{"formula": "NH/TiN(111) (1 ML, bulk-continuation N sites)", "case": "surface Ti atom (bonded to 3 N, and to 2 F of the adsorbate; 1.0 Å above the adsorbate-free surface's top heavy atom) beside reacted XeF2 (split into Xe (with no bond to the surface) and 2 × F (on Ti)), at a coverage of 1.08/nm²", "xc": "RPBE ΔSCF on r2SCAN+rVV10 geometries", "remark": "its lab check passed, but had no case like this; an idealized termination; other products may be lower", "titanium 2p3/2 core-electron binding energy shift (ΔCEBE) from the same level in the substrate [eV]": 1.36}
{"formula": "ordered Hf0.5Zr0.5O2", "sg": "Pc, No. 7", "case": "vacancy–yttrium complex (V_O–Y_Zr), polar orthorhombic phase, Hf and Zr in alternate (001) planes, charge +2, spin 1/2, on the O site with 1 Hf and 2 Zr at a mean 2.11 Å, about C1 symmetry, nucleus: Hf with 7 O at 2.07 to 2.24 Å, 2.11 Å from the atom with the most spin", "xc": "PBEsol on HSE06 geometries", "Voronoi spin population of the atom [electrons]": -0.005}
{"formula": "Y3Al5O12 garnet", "case": "chromium-for-yttrium substitution (Cr_Y)", "xc": "DD-RSH-CAM", "remark": "this method missed its lab check on levels", "zero-phonon line for hole capture in charge state -1 [eV]": 4.73, "reorganisation energy λ for hole capture by a centre of charge -1 [eV]": 1.89, "avg. phonon energy (h⁺ capture at q = -1) [meV]": 51, "lower bound to the Huang-Rhys S factor for hole capture at a centre in charge state -1": 36.9, "classical nonradiative hole-trapping barrier (defect charge -1 before capture) [eV]": 1.07, "peak photon energy emitted if hole capture by the -1 charge state is radiative [eV]": 2.84}
{"formula": "extra Co atom in low-density amorphous SiO2", "case": "charge state q = +1, arithmetic mean over cells", "xc": "r2SCAN", "remark": "not checked against measurements; the glass is a bond-switching model", "diffusion barrier for 10 Å of travel starting at the global-minimum site [eV]": 0.68}
{"formula": "single In atom adsorbed on the bare Ta-terminated θ-TaN(0001) surface", "xc": "RPBE", "remark": "the same calculation in r2SCAN+rVV10 missed its lab check on barriers", "adatom migration barrier for hopping in the most favourable direction [eV]": 0.067}
{"formula": "antipolar Pbca phase of ZrO2 with Ba substituted on 6.25% of the cation sites and 3.12% of the O sites vacant for charge compensation", "case": "Zr30Ba2O62 SQS supercell, one configuration, matched to the polar phase's (001) plane at 0% biaxial strain, own lowest-energy orientation", "xc": "HSE06 on r2SCAN+rVV10 geometries", "remark": "not checked against measurements", "theoretical band gap (counting any defect levels) [eV]": 5.3}
{"formula": "scission of SiH3CH3* into CH3* and SiH3* on Si-terminated WSi2 (112) in its tetragonal form, precovered with 6.4 Br atoms per nm²", "case": "cell cross-section 1.24 nm^2", "xc": "harmonic transition-state theory on r2SCAN+rVV10//rev-vdW-DF2", "remark": "the same calculation in rev-vdW-DF2 missed its lab check on clean surfaces' barriers; the layer has a lower arrangement that the search missed; the surface itself rearranges; the layer rearranges into a higher form than its reference, and a lower one may exist; only an estimate, as no saddle converged", "log10 of the reactive sticking probability at 300 °C, assuming no blocking by the layer": -26.0}
{"formula": "monoclinic ZrO2", "sg": "P21/c", "case": "Ti on Zr's site next to a vacancy of O, charge +2, on the O site with 3 Zr at 2.05 to 2.16 Å", "xc": "r2SCAN", "remark": "such values missed their lab check", "initial-state ΔBE(O 1s) vs. defect-free crystal (single atom at r = 3.0 Å from defect center) [eV]": 0.56, "initial-state ΔBE(O 1s) vs. defect-free crystal (single atom at r = 3.2 Å from defect center) [eV]": 0.34, "initial-state ΔBE(O 1s) w.r.t. perfect crystal (one atom at r = 3.3 Å from defect center, 3rd highest value of 3 site types at this r) [eV]": 0.35, "initial-state O 1s core-level binding energy shift relative to the pristine crystal for an atom 3.3 Å from the defect center (2nd highest value among 3 inequivalent site types at that distance) [eV]": 0.47, "initial-state O 1s ΔBE referenced to the defect-free host (1 atom, distance to defect center 3.3 Å, algebraic maximum over 3 nonequivalent sites at that distance) [eV]": 0.80, "initial-state ΔBE(O 1s) vs. defect-free crystal (single atom at r = 5.3 Å from defect center) [eV]": 0.67}